LiYCdTe3 (R3m)
functional: HSE
calculated minimum direct band gap: 2.27 eV

TlI7 (P4/mbm)
functional: r²SCAN+rVV10
calculated energy gap: 0.91 eV